transition-state theory on RPBE//r²SCAN+rVV10 predicts that the etch step (*O)3SiF + HF(g) → (*O)2SiF2 + *OH (HF breaking the Si-O back bond) on low-cristobalite SiO2(101) with 4.9 NH2 per square nanometre (computational cell spanning 1.63 nm² in the surface plane) (remark: r2SCAN+rVV10 missed its lab check on barriers; the surface is metastable, as it has a lower form) has a log10 of the elementary-step rate per free surface site in s⁻¹ from the gas at p = 1 Torr and T = 25 °C of -16.9, a log10 of the elementary-step rate per free surface site in s⁻¹ from the gas at p = 1 Torr and T = 250 °C of -8.6, a log10 of the elementary-step rate per free surface site in s⁻¹ from the gas at p = 1 Torr and T = 600 °C of -4.1, a log10 of the rate constant in s⁻¹ for passage from the adsorbed state through the TS at 25 °C of -13.4, a log10 of the rate constant in s⁻¹ for passage from the adsorbed state through the TS at 250 °C of -2.4 and a log10 of the rate constant in s⁻¹ for passage from the adsorbed state through the TS at 600 °C of 3.5.